DFT results

compound  symmetry  case  method  elastic Debye temperature [K]
AlGa7As2Sb6  Pm  -  PET-OMAD-S+D3(BJ) (machine-learned potential)  255.1
CdMgSi2As4  I-4  -  PBEsol  302.8
NiCoZr2Si2  C2/m  -  HSE06  558.5
Sn2SrBaSe4  P2/m  -  r²SCAN  232.7
HfZn  P4/nmm  -  PBEsol  282.3
AgGdOSe  P4/nmm  -  PBEsol  276.1
GaAgMgSe3  Cm  -  PBEsol  201.5
PdIrSr  Imma  lattice parameters set to SrIrNi values  PBEsol  316.4
Zn3HgSe4  I-42m  -  PBEsol  228.7
TiSc2N3  Cmmm  -  PBEsol  936.1
Ni3Sr4As  Pmm2  -  PBEsol  228.4
Sc2SbS  R-3m  -  LDA  402.3